First-principles data

Formula; Symmetry; Theory; Net moment [μB per atom]
Os1 Ta3; Fm-3m; PBE; 0.00